| Compound | Symmetry | System | Method | Remark | Result | lab value |
|---|---|---|---|---|---|---|
| Heusler Cu2MnSn | - | spins parallel | LDA | - | maximum local spin moment 3.345 μ_B | Cu2MnSn (Heusler, Fm-3m): ordered moment = 4.1 μB (for Mn) |
| In2GeS | Pmn21 | - | SG4 | doubtful: it includes the strain energy of another functional's geometry | energy relative to the ordered I-42d structure 33.20 meV per atom | - |